Calculated properties

GaAlNP (Pmc21) / MS0 / computed lowest direct bandgap 0.727 eV
ordered Sn0.125Si0.875 (P-4m2), under biaxial strain of +0.5% in the (001) plane / HSE12s / computed lowest direct bandgap 0.839 eV
InSbGeTe4 (R3m), -2% biaxial strain in the (0001) plane / HSE / computed lowest direct bandgap 1.034 eV
chalcopyrite Ga0.5Al0.5N, -2.25% biaxial strain in (001), no Poisson relaxation / HSE / computed lowest direct bandgap 4.669 eV / strain energy 17.02 meV atom⁻¹ / avg. in-plane stress (+ = tension) -11.51 GPa
Si (C2/m), at p = 0.5 GPa / ωB97X / computed lowest direct bandgap 5.828 eV; vs experiment: Si (Fd-3m) at ambient pressure: smallest direct gap = 3.38 eV (298 K, approximate, transition at zone centre, electromodulation reflectance)
Sr2AlVO6 (Fm-3m) / DFT-LDA / computed lowest direct bandgap 1.433 eV
GaSiO3 (P-31m), strained +0.75% in shear between [0001] and [11-20] / HSE / computed lowest direct bandgap 5.444 eV
Al5BN6 (P31m), +3% strain along the [0001] axis, no transverse cell relaxation / HSE / computed lowest direct bandgap 5.784 eV
BaSrCdCl6 (Imm2) / RS-DDH+SOC / computed lowest direct bandgap 5.604 eV
BaNiO3 (P63mc), uniaxial strain ε = +0.8% along [1-100] / HSE / computed lowest direct bandgap 3.204 eV
10H-SiC (P3m1), uniaxial strain ε = +1% along [0001] / GLLB-SC / computed lowest direct bandgap 4.410 eV; vs experiment: unstrained SiC (3C, F-43m): smallest direct gap = 6.0 eV (298 K)
ordered ZnS0.4Se0.4Te0.2 (R3m) / HSE12+SOC / computed lowest direct bandgap 1.218 eV / hole effective mass (harmonic mean over directions) 0.296 m₀
ordered CaSn0.5Ge0.5Se2 (P2/m) / evGW0@r²SCAN / computed lowest direct bandgap 1.677 eV
KLaBaF6 (P3) / r²SCAN (remark: doubtful) / computed lowest direct bandgap 7.278 eV
1T-SnSe2, strained +4.5% in shear between [11-20] and [1-100] / r²SCAN+rVV10 / computed lowest direct bandgap 1.471 eV; vs experiment: unstrained SnSe2 (CdI2 type (C6), P-3m1): smallest direct gap = 1.62 eV (direct transition, optical absorption)
NaCaLaF6 (P3) / HISS / computed lowest direct bandgap 10.79 eV
CuBr3 (R-3m) / HSE / computed lowest direct bandgap 0.894 eV
CaNiF6 (R-3), +3% uniaxial strain along [1-100] / HSE / computed lowest direct bandgap 4.391 eV
ordered Sc0.375In0.375Ga0.25N (P2/m), under biaxial strain of +2.4% in the (010) plane / DD-r²SCANH / computed lowest direct bandgap 2.410 eV
ordered Mg0.6Zn0.4Se (I-4m2), uniaxial strain ε = +2% along [110] / HSE / computed lowest direct bandgap 2.939 eV
Sn2PbGeSe2Te2 (Pm), +1.6% biaxial strain in the (001) plane, other dimensions held / HISS / computed lowest direct bandgap 0.861 eV
CsPbO6I (P312) / PBE0+SOC / computed lowest direct bandgap 4.038 eV / Hill shear modulus 18.59 GPa / Hill-averaged Young's modulus 49.11 GPa / C11 126.6 GPa / C12 74.88 GPa / C13 14.72 GPa
Li2ThPbSe4 (P2/m) / r²SCAN+SOC / computed lowest direct bandgap 1.843 eV
B4PAs2Sb (Pmm2) / r²SCAN / computed lowest direct bandgap 0.949 eV